Computed values

Task: estimate the r2SCAN + Landauer transport result for S at the Σ17 (410)[001] symmetric tilt grain boundary in fcc Cu (substituting for Cu, 1.26 solute atoms per nm²) (remark: this method missed its lab check on pure metals' clean boundaries; may not be converged).
Answer: ΔRA relative to the clean boundary 0.155 fΩ m², specific resistance (resistance × area) 0.284 fΩ m², average electron reflection coefficient 24.4 % and Landauer conductance divided by cross-sectional area 0.8583 ×10¹⁵ S/m²

Q: What does r2SCAN + Landauer transport give for O at the Σ11 (113)[1$\bar{1}$0] symmetric tilt grain boundary in fcc Rh (interstitial, 8.35 solute atoms per nm²) (remark: this method missed its lab check on pure metals' clean boundaries)?
A: The ΔRA relative to the clean boundary is 0.288 fΩ m², the specific resistance (resistance × area) is 0.482 fΩ m², the average electron reflection coefficient is 53.1 % and the Landauer conductance divided by cross-sectional area is 1.102 ×10¹⁵ S/m².

Task: estimate the PBEsol + Landauer transport result for Co at the symmetric (10$\bar{1}$2)[1$\bar{2}$10] tilt GB in Ru (hcp) (substituting for Ru, 1.46 solute atoms per nm²) (remark: the same calculation in r2SCAN missed its lab check on pure metals' clean boundaries; what a magnetic solute adds depends strongly on the functional; the functionals differ on the solute's moment; may not be converged; its magnetic state is unsure).
Answer: ΔRA relative to the clean boundary -0.017 fΩ m², specific resistance (resistance × area) 0.527 fΩ m², average electron reflection coefficient 47.8 % and Landauer conductance divided by cross-sectional area 0.9055 ×10¹⁵ S/m²

Task: estimate the LAK + Landauer transport result for aluminum on the Ni sublattice at the Σ3 (112)[1$\bar{1}$0] symmetric tilt grain boundary in NiAl with the CsCl structure (4.98 solute atoms per nm²) (remark: the same calculation in r2SCAN missed its lab check on pure metals' clean boundaries; the solute changed the boundary's structure; may not be converged).
Answer: ΔRA relative to the clean boundary 0.239 fΩ m², specific resistance (resistance × area) 0.545 fΩ m², average electron reflection coefficient 36.3 % and Landauer conductance divided by cross-sectional area 0.6662 ×10¹⁵ S/m²

Q: What does LAK + Landauer transport give for Ti at the Σ5 (210)[001] symmetric tilt grain boundary in bcc Mo (substituting for Mo, 1.13 solute atoms per nm²) (remark: the same calculation in r2SCAN missed its lab check on pure metals' clean boundaries; the solute hardly binds there; the solute's site lies off the boundary plane; may not be converged)?
A: The ΔRA relative to the clean boundary is 0.038 fΩ m², the specific resistance (resistance × area) is 1.03 fΩ m², the average electron reflection coefficient is 54.6 % and the Landauer conductance divided by cross-sectional area is 0.5302 ×10¹⁵ S/m².

Task: estimate the PBEsol + Landauer transport result for interstitial C at the asymmetric 52.2° grain boundary (3 -4 0)/(2 -11 10) (Σ75) in bcc W (site ranked 96 of 135 from the most stable by a learned potential, 0.66 solute atoms per nm²) (remark: the same calculation in r2SCAN missed its lab check on pure metals' clean boundaries).
Answer: ΔRA relative to the clean boundary 0.017 fΩ m², specific resistance (resistance × area) 1.49 fΩ m², mean electron reflectance with the (3 $\bar{4}$ 0) grain as the incident side 56.9 %, mean electron reflectance with the (2 $\bar{1}$1 10) grain as the incident side 57.5 % and Landauer conductance divided by cross-sectional area 0.3827 ×10¹⁵ S/m²